Computed values

## the reaction RhH(CO)4* + H* → Rh(CO)4* + H2* on Rh(111) precovered with 9.9 H per nm², 1.01 nm² cell
harmonic transition-state theory on RPBE//rev-vdW-DF2 results
remark: an adsorbed state may be short-lived; it may split as it lands; the path may rise further; only an estimate, as no saddle converged; may be too fast, as any rise to the separated fragments isn't counted
log₁₀(k_1/s⁻¹), forward step, per site with θ = 1 for each adsorbed reactant, T = 200 °C: 7.8
log₁₀(k_1/s⁻¹), forward step, per site with θ = 1 for each adsorbed reactant, T = 300 °C: 8.9
log₁₀(k_1/s⁻¹), forward step, per site with θ = 1 for each adsorbed reactant, T = 400 °C: 9.7

## H loss from cyclo[CCH(O)CH2CH2CHCHCH2CH2]* to the surface, giving cyclo[CCH(O)CH2CH2CCHCH2CH2]* + H*, on Ir(100)
harmonic transition-state theory on optB88-vdW//rev-vdW-DF2 results
remark: the same calculation in rev-vdW-DF2 missed its lab check on barriers
log10 k_fwd (s⁻¹) at 200 °C: 12.6
log10 k_fwd (s⁻¹) at 300 °C: 12.7
log10 k_fwd (s⁻¹) at 400 °C: 12.8
log10(k_rev/s⁻¹) at 300 °C, per site at unit coverages: 7.0